Calculated properties

According to PET-OMat-S (machine-learned potential), CdHgV2O6 [P1, #1] has a ΔE relative to the P1 ordered structure (100% unlike pairs) of 9.882 meV/atom.